First-principles data

Compound  Symmetry  Case  Theory  Remark  Result
trigonal WMo5  P-3m1  -  EAM (force field)  -  average volume per atom 16 Å^3/atom
monoclinic BaCa2I4Br2  C2  -  r2SCAN+D4  doubtful  directionally averaged hole effective mass (harmonic mean) 2.265 mₑ
MnFe2ZnN  P4/mmm  -  HSE06 hybrid DFT  -  lowest zone-center optical phonon frequency (negative if imaginary) 146.7 cm^-1
rhombohedral RbNS3  R3m  -  HSE06 hybrid DFT  doubtful: it relaxed to a cell whose proportions differ from the given one's by over 8%  formation energy per atom 0.0 eV atom⁻¹
rhombohedral SnGe  R-3m  -  PET-OMat-S (machine-learned potential)  -  average volume per atom 30 Å^3/atom
hexagonal GeSiC2  P-6m2  ε_[11-20] = -1%, uniaxial  r2SCAN+rVV10  -  strain energy 2.214 meV/atom; axial stress under uniaxial loading (tensile positive) -4.537 GPa
tetragonal AuCuIn2Te4  I-42m  in the AgCuIn2Te4 lattice  r2SCAN meta-GGA  -  average distance from each atom to its closest neighbor 2.671 Å; Au-site bond length averaged over the 4 nearest neighbours 2.754 Å
hexagonal Y3Sc3RhSi2  P-62m  -  DFT (PBEsol)  -  average DOS within approximately ±0.2 eV of the Fermi level 1.143 states/eV per atom; G_Hill 44.15 GPa; Hill-averaged Young's modulus 112.7 GPa; elastic constant C11 131.9 GPa; elastic constant C12 53.80 GPa; elastic constant C13 65.67 GPa
tetragonal Rh3Pt  I4/mmm  -  HSE06 hybrid DFT  -  formation energy per atom 0.0 eV atom⁻¹
orthorhombic TiIr  Cmmm  under biaxial strain of -0.75% in the (001) plane  MACE-MPA-0 (machine-learned potential)  without LO-TO splitting  maximum zone-center phonon frequency (no LO-TO splitting) 289 cm^-1
orthorhombic Ta2MoWN4  Amm2  -  rMS-RPBEl  -  average DOS within approximately ±0.4 eV of the Fermi level 0.392 states/eV per atom; energy relative to the composition-weighted average of Mo3WN4 and Ta3WN4 in their P-6m2 forms -1.345 meV/atom
monoclinic Fr2AsOCl3F2  Cm  -  DFT (PBEsol)  -  one-third of the trace of the high-frequency dielectric tensor 2.772; polarization-averaged long-wavelength refractive index 1.665